Computed values

an extra C atom in amorphous Ti35Al15N50, in one cell, at the most stable site, with nearby atoms Ti 1.95, Al 1.97, Ti 2.08, Ti 2.22, Ti 2.32, Ti 2.48 Å away; r²SCAN (remark: a learned potential made the glass); vibrational frequency of C in the fixed host (lowest of three modes) 407 cm⁻¹; vibrational frequency of C in the fixed host (middle of three modes) 516 cm⁻¹; vibrational frequency of C in the fixed host (highest of three modes) 777 cm⁻¹
an extra C atom in amorphous TaN, in one cell, at the most stable site, with nearby atoms Ta 2.10, Ta 2.10, Ta 2.11, Ta 2.28, Ta 2.34, Ta 2.39 Å away; r²SCAN (remark: a most stable site has a host atom moved to another place, and a lower one may have been missed; a learned potential made the glass); vibrational frequency of C in the fixed host (lowest of three modes) 459 cm⁻¹; vibrational frequency of C in the fixed host (middle of three modes) 669 cm⁻¹; vibrational frequency of C in the fixed host (highest of three modes) 765 cm⁻¹
atomic carbon on W(100), C areal density 1.2 nm⁻², minimum-energy site; rev-vdW-DF2; vibrational frequency of C in the fixed host (lowest of three modes) 514 cm⁻¹; vibrational frequency of C in the fixed host (middle of three modes) 517 cm⁻¹; vibrational frequency of C in the fixed host (highest of three modes) 566 cm⁻¹
additional C atom in a-Ti35Si22N43, individual cell, minimum-energy site, local environment: Si at 1.85, 1.85, 1.86, 1.88 Å; r²SCAN (remark: a most stable site has a host atom moved to another place, and a lower one may have been missed; a learned potential made the glass); vibrational frequency of C in the fixed host (lowest of three modes) 673 cm⁻¹; vibrational frequency of C in the fixed host (middle of three modes) 710 cm⁻¹; vibrational frequency of C in the fixed host (highest of three modes) 839 cm⁻¹